Simulation summary

Compound; Symmetry; Case; Theory; Result; experimental value
Cd3S2Te; Cm; neutral S vacancy (site 1 of 4), 36-atom cell; r2SCAN+D3(BJ)-ATM+SOC; "calculated widest band gap in the vicinity of the Fermi level 1.419 eV; calculated HOMO-LUMO gap 1.419 eV"; -
Sn7SiGe8; P1; neutral Si-on-Sn antisite (site 1 of 7), 32-atom cell; CAM-B3LYP; "calculated widest band gap in the vicinity of the Fermi level 1.466 eV; calculated HOMO-LUMO gap 1.466 eV"; -
Bi2InO4F; C2/m; -; r²SCAN; "calculated widest band gap in the vicinity of the Fermi level 2.733 eV; calculated HOMO-LUMO gap 2.733 eV"; -
ordered Sn₀.₅Ge₂Si₀.₅N₄; I4̄; neutral N monovacancy (next to 2 Ge and 1 Si), 28-atom supercell; HSE06; "calculated widest band gap in the vicinity of the Fermi level 1.188 eV; calculated HOMO-LUMO gap 0.716 eV; net magnetic moment of the simulation cell (spin only) 1 μB; highest spin magnetic moment among all atomic sites 0.115 μB"; -
ordered In₀.₇₅Ga₀.₂₅Se₀.₂₅S₀.₇₅; Pm; -; DD-RSH-CAM; "calculated widest band gap in the vicinity of the Fermi level 2.651 eV; calculated HOMO-LUMO gap 2.651 eV"; -
cotunnite HfO2; Pnma; As substituting for O (3-fold site), 1 in 16; DD-PBE0; "calculated widest band gap in the vicinity of the Fermi level 1.760 eV; calculated HOMO-LUMO gap 1.760 eV; net magnetic moment of the simulation cell (spin only) 1 μB; highest spin magnetic moment among all atomic sites 0.390 μB"; undoped HfO2 (phase not stated): band gap 5.8 eV
tetragonal zirconium oxysulfide; -; neutral O monovacancy, 24-atom supercell; DD-RSH-CAM; "calculated widest band gap in the vicinity of the Fermi level 1.752 eV; calculated HOMO-LUMO gap 1.752 eV"; -
ordered WS₀.₅Se₁.₅; Pmm2; -; revM11; "calculated widest band gap in the vicinity of the Fermi level 5.303 eV; calculated HOMO-LUMO gap 5.303 eV"; -